* ScCoBC [Pmm2], SL with (m, n) = (3, 3): r²SCAN DOS near E_F (about ±0.4 eV) 0.509 states/eV per atom
* HfTiCu3 [P4mm], SL with (m, n) = (1, 1): r²SCAN DOS near E_F (about ±0.4 eV) 0.414 states/eV per atom, spin polarisation near the Fermi level 2.34 %, largest atomic spin magnetic moment 0.341 Bohr magnetons
* BaCa2Zn2CdIn [R3m], SL with (m, n) = (1, 1): rev-vdW-DF2 DOS near E_F (about ±0.4 eV) 0.655 states/eV per atom
* Fe2Co2Ni3Pd3 [Pc], SL with (m, n) = (2, 2): r²SCAN DOS near E_F (about ±0.4 eV) 0.858 states/eV per atom, spin polarisation near the Fermi level -70.67 %, largest atomic spin magnetic moment 3.014 Bohr magnetons
* TaRh [P4/mmm]: GGA-PBEsol DOS near E_F (about ±0.4 eV) 0.759 states/eV per atom, G_H 94.61 GPa, Hill-averaged Young's modulus 253.4 GPa, elastic constant C11 426.6 GPa, elastic constant C12 156.1 GPa, elastic constant C13 192.9 GPa
* Cs2Cd2PSb [P4mm]: WC DOS near E_F (about ±0.4 eV) 0.111 states/eV per atom
* ZrTiNi2Pd2 [Cmm2], 2 + 2 superlattice: vdW-DF-cx DOS near E_F (about ±0.4 eV) 0.753 states/eV per atom
* ordered TiSe0.5S0.5 [P-6m2], SL with (m, n) = (1, 1): HSE06 DOS near E_F (about ±0.4 eV) 0.367 states/eV per atom
* PdCuTe2Se2 [P2/m], 3 + 3 superlattice: r²SCAN DOS near E_F (about ±0.4 eV) 0.532 states/eV per atom
* PtCu3 [I4/mmm]: r²SCAN DOS near E_F (about ±0.4 eV) 0.297 states/eV per atom
* TaNb3Co2Ni2 [Cm], 2 + 2 superlattice: N12 DOS near E_F (about ±0.4 eV) 0.860 states/eV per atom
* NaCl-type InSb: r²SCAN DOS near E_F (about ±0.4 eV) 0.572 states/eV per atom
* V2RuPt [Pmmm], SL with (m, n) = (2, 2): r²SCAN DOS near E_F (about ±0.4 eV) 1.059 states/eV per atom
* ZrTaV2GeSi [P4mm], SL with (m, n) = (1, 1): LAK DOS near E_F (about ±0.4 eV) 0.415 states/eV per atom
* MnNbCo4 [Pmma], 2 + 2 superlattice: GGA-PBEsol DOS near E_F (about ±0.4 eV) 1.415 states/eV per atom, spin polarisation near the Fermi level -20.74 %, largest atomic spin magnetic moment 3.034 Bohr magnetons
* BaSrHgSn [P4/mmm], SL with (m, n) = (1, 1): GGA-PBEsol DOS near E_F (about ±0.4 eV) 0.574 states/eV per atom
* BaCaPt4Bi2Sb2 [Pm], SL with (m, n) = (1, 1): LDA DOS near E_F (about ±0.4 eV) 0.500 states/eV per atom
* TaMo3 [Fm-3m]: r²SCAN DOS near E_F (about ±0.4 eV) 0.478 states/eV per atom
* PdNiGe [P4/nmm]: r2SCAN-L DOS near E_F (about ±0.4 eV) 0.225 states/eV per atom
* Hf3Zr3Ru4Ir2 [P4/mmm], SL with (m, n) = (1, 1): WC DOS near E_F (about ±0.4 eV) 0.605 states/eV per atom
* Pd3Cu2Sb [Cmmm]: GGA-PBEsol DOS near E_F (about ±0.4 eV) 0.367 states/eV per atom, G_H 53.62 GPa, Hill-averaged Young's modulus 145.4 GPa, largest normal-mode wavenumber at the simulation cell's Brillouin-zone center 203.0 cm^-1, Voigt-Reuss-Hill Poisson ratio ν_VRH 0.356, longitudinal wave velocity of the polycrystalline aggregate 4.709 km s⁻¹
* Ba2Ca2Mg3Cd [Cmm2], SL with (m, n) = (2, 2): GGA-PBEsol DOS near E_F (about ±0.4 eV) 0.878 states/eV per atom
* PdAgAuSe [Amm2], 1 + 1 superlattice: TPSS DOS near E_F (about ±0.4 eV) 0.301 states/eV per atom
* YbNiPtAs2 [P4/mmm], 2 + 2 superlattice: MS-B86bl DOS near E_F (about ±0.4 eV) 0.536 states/eV per atom